- ZrB2 [Cmmm, No. 65]: LDA electronic DOS in a window of about ±0.4 eV centered on the Fermi energy 0.096 states/eV per atom
- MnZnOS [P3m1, No. 156], (11-20)-oriented surface, 5.5 Å thick film: GGA-PBE surface energy per unit area 0.45 J/m^2